{"compound": "GeTiO4", "space_group": "F-43m", "method": "GGA-PBE", "remark": "doubtful", "lowest optical phonon at the zone centre (negative if imaginary) [cm⁻¹]": -59.35}
{"compound": "B2 ScRu", "space_group": "Pm-3m", "system": "+3% uniaxial strain along [110], other dimensions held", "method": "GGA-PBE", "lowest optical phonon at the zone centre (negative if imaginary) [cm⁻¹]": 192.2}
{"compound": "HfPtS4", "space_group": "P2/m", "method": "PET-OMat-S+D3(BJ) (machine-learned potential)", "lowest optical phonon at the zone centre (negative if imaginary) [cm⁻¹]": -41.78}
{"compound": "PbSn", "space_group": "R-3m", "system": "biaxially strained by +3% in the (10-10) plane", "method": "r2SCAN meta-GGA", "lowest optical phonon at the zone centre (negative if imaginary) [cm⁻¹]": 14.74}